Simulation summary

Within r2SCAN meta-GGA, an orthorhombic Cu2SiO3(011) slab (No. 19) is found to have a surface energy per unit area of 0.59 J/m2. Within r2SCAN meta-GGA, a rhombohedral Al8BC5(0001) slab (No. 166) is found to have a surface energy per unit area of 1.23 J/m2. Within r2SCAN meta-GGA, the (100) surface of Mn3Fe (Immm) is found to have a surface energy per unit area of 1.81 J/m2. an alpha-copper(II) iodate(10-1) slab was studied in r2SCAN+U, where its surface energy per unit area equals 0.36 J/m2. a monoclinic Ba7ZrTa8O16N8(100) slab (No. 6) was studied in r2SCAN meta-GGA, where its surface energy per unit area equals 1.13 J/m2. Within r2SCAN+rVV10, an orthorhombic cesium strontium bromide(100) slab (No. 62) is found to have a surface energy per unit area of 0.31 J/m2. The (001) surface of Sr2NiMoO6 (I4/m) was studied in r2SCAN+U, where its surface energy per unit area equals 1.25 J/m2. an orthorhombic Sb2TeS5(130) slab (No. 63) was studied in r2SCAN+rVV10 (remark: perhaps lowered by a distortion), where its surface energy per unit area equals 0.16 J/m2. a rhombohedral V3MoO6(10-14) slab (No. 146) was studied in r2SCAN meta-GGA, where its surface energy per unit area equals 1.74 J/m2. an orthorhombic Nd2PtO4(100) slab (No. 64) was studied in r2SCAN meta-GGA (remark: may be polar), where its surface energy per unit area equals 2.08 J/m2. Within r2SCAN meta-GGA, a monoclinic MnFeB(010) slab (No. 12) is found to have a surface energy per unit area of 2.68 J/m2. a tetragonal Mg8HfPd40Sb7(110) slab (No. 139) was studied in r2SCAN meta-GGA, where its surface energy per unit area equals 1.40 J/m2.